First-principles data

r²SCAN+SOC predicts that the (100) surface of InZn2Au2 [P4/mbm, tetragonal] (7.8 Å thick) has a work function of 4.5 eV.
r²SCAN+D3(BJ) predicts that a neutral C vacancy (site 2 of 3) in Zr7C3N4 [Cm, monoclinic] (simulation box of 42 atoms) has a density of states within about 0.4 eV of the Fermi level of 0.258 states/eV per atom.
r²SCAN+D3(BJ)-ATM gives a neutral B vacancy in NaBH3 [P-1] (60-atom cell, from the pure elements) (remark: doubtful: it includes the strain energy of another functional's geometry) a defect formation energy of 2.8 eV.
GGA-PBEsol predicts that a neutral In vacancy in InSc2N3 [Pmmm, orthorhombic] (supercell size: 24 atoms, reference: pure elements) has a defect formation energy of 4.8 eV.
MS-PBEl predicts that Pt substituting for Co in B2 CoAl [Pm-3m] (1 in 16) (remark: doubtful: it includes the strain energy of another functional's geometry) has a substitution energy of -0.5 eV.
GGA-PBEsol predicts that substitutional Cl on the Se site in HgCu2GeS2Se2 [C2, monoclinic] (1 in every 8 substituted) (remark: doubtful: the moment doesn't fit the electron count, so bands are partly filled on this k-mesh) has a calculated gap between filled and empty levels of 0.000 eV.
HSE gives In5CoYb [P4/mmm, tetragonal] (remark: doubtful) a density of states within about 0.4 eV of the Fermi level of 0.361 states/eV per atom.
r²SCAN+D4 gives the (010) surface of K2CsBr3 [Immm, orthorhombic] (3.4 Å thick) an electron affinity of 1.0 eV.
GGA-PBEsol gives Pt substituting for Cu in AgCuHgGeS4 [I-4] (1 in 4) a substitution energy of 1.5 eV.
GGA-PBEsol predicts that neutral Li on the La site in LaLiC2O6 [C2/c, monoclinic] (simulation box of 40 atoms) has a net spin moment of the cell of 2 μB and a largest spin moment on one atom of 0.145 μB.
HLE17 predicts that In2ZnS2Se2 [P1, triclinic] has a calculated widest gap near the Fermi level of 1.865 eV and a calculated gap between filled and empty levels of 1.865 eV.
PBE0 predicts that CaSr3O4 [Cmmm, orthorhombic] has a calculated widest gap near the Fermi level of 5.552 eV and a calculated gap between filled and empty levels of 5.552 eV.
HSEsol gives the (100) surface of AlCu2Zr5 [I4/mmm, tetragonal] (6.4 Å thick) a work function of 3.8 eV.
PBEsol+D3(BJ) gives MgSr2S3 [P-3m1, trigonal] a calculated smallest direct gap of 2.934 eV.
HSE03 gives a sheet of V3CrSe8 [R-3m] (1 layer) (remark: doubtful) a work function of 5.7 eV.
WC predicts that the (11-20) surface of Ga5N2As2Sb [R3m, rhombohedral] (7.4 Å thick) has an ionization energy of 4.8 eV.
HSE12s predicts that the (101) surface of Zn4Cu5Ag [P4/mmm, tetragonal] (5.7 Å thick) has a calculated band gap of 0.0 eV.
r²SCAN+rVV10 gives the (110) surface of ZnCuNiRh [F-43m, cubic] (8.2 Å thick) a work function of 4.9 eV.
GGA-PBEsol predicts that NiFe4Mn [P-1, triclinic] (remark: doubtful) has a density of states within about 0.4 eV of the Fermi level of 1.303 states/eV per atom and a largest spin moment on one atom of 1.995 μB.
r²SCAN gives a neutral Mg vacancy (site 2 of 2) in BiAlMg2O6 [R3, rhombohedral] (simulation box of 40 atoms) a net spin moment of the cell of 2 μB and a largest spin moment on one atom of 0.376 μB.
HSE12s predicts that the (100) surface of Pd3Rh [I4/mmm, tetragonal] (5.8 Å thick) (remark: doubtful) has a work function of 4.8 eV.
r²SCAN gives a neutral Ni vacancy in GaNi4Zr [F-43m, cubic] (supercell size: 24 atoms, reference: pure elements) a defect formation energy of 1.4 eV.
HSE gives In substituting for Tl in NaSr2TlCl6 [R3] (1 in 4) a lattice constant a of 7.504 Å, a lattice constant c of 19.79 Å, a mean distance from the doped site to its 6 nearest neighbours of 3.229 Å and a change in volume per atom of -0.121 %.
LDA predicts that Co11Pb4Si [Pm-3m] (remark: doubtful: the cell and its end members may not have kept one structure) has an energy of mixing from Co11Si5 and Co11Pb5 in the Pm-3m structure of 45.00 meV/atom.